When a metal with a share of the trapped electrons at an O vacancy holding one H (charge -1; with two electrons trapped on metals) in amorphous phase of In-Ga-Zn-O with 1:1:4 cation stoichiometry is calculated with LAK ΔSCF on r2SCAN geometries (remark: not checked against measurements; a learned potential made the glass; without the cell's charged background, about 0.2 eV higher per unit of positive charge; most sites may ionize in a larger cell; some sites include a lasting rearrangement of the glass; most sites are probably less stable than at charge +1), the mean shift in Zn 2p core-electron binding energy (ΔCEBE) across the 3 sites whose first coordination shell is 2 O, measured from the Zn average in the defect-free film is 0.12 eV and the mean shift in Zn 2p core-electron binding energy (ΔCEBE) across the 6 sites whose first coordination shell is 3 O, measured from the Zn average in the defect-free film is -0.07 eV.
When Cd on Zn's site in wurtzite ZnO (P63mc) (charge 0, atom: Zn with 4 O at 1.97 to 1.99 Å, 5.2 Å from the defect) is calculated with HSE06 ΔSCF on r2SCAN geometries (remark: such values missed their lab check, which had only other elements), the ΔEB(Zn 2p) relative to the perfect crystal is 0.06 eV.
When a Zn atom (neighbours O at 1.89, 1.95, 2.01 and 2.02 Å; nearest metal In at 2.93 Å) in amorphous InGaZnO4 of low density (5.53 g/cm³) (defect-free, quenched sample 8) is calculated with LAK ΔSCF on r2SCAN geometries (remark: not checked against measurements; a learned potential made the glass), the EB(Zn 2p) − ⟨EB(Zn 2p, defect-free film)⟩ is -0.39 eV.
When a Zn atom (neighbours O at 1.93, 2.00 and 2.03 Å; H at 1.60 Å; nearest metal Ga at 2.90 Å; 1.6 Å from the defect) at interstitial H (charge -1; as H on metal; nearest metals Zn at 1.6 Å, Zn at 1.9 Å, Ga at 2.2 Å, Ga at 3.0 Å and Ga at 3.1 Å) in amorphous gallium zinc oxide with an atomic Ga:Zn ratio of 1:1 is calculated with LAK ΔSCF on r2SCAN geometries (remark: not checked against measurements; a learned potential made the glass; usually not the lowest form at this charge; without the cell's charged background, about 0.2 eV higher per unit of positive charge), the EB(Zn 2p) − ⟨EB(Zn 2p, defect-free film)⟩ is -0.06 eV.